Simulation summary

1. α-quartz-type SiO2(10-10) with a vicinal silanol density of 7.6 per nm², Cl atom (bonded to B; accepting an H bond from O; one of 3 alike) of intact adsorbed BCl3, coverage = 0.76/nm2: r²SCAN+rVV10 Cl-B bond distance 1.85 angstrom, H···A hydrogen-bond length (accepted from O) 2.20 angstrom, height above the topmost non-hydrogen atom of the adsorbate-free surface 2.1 angstrom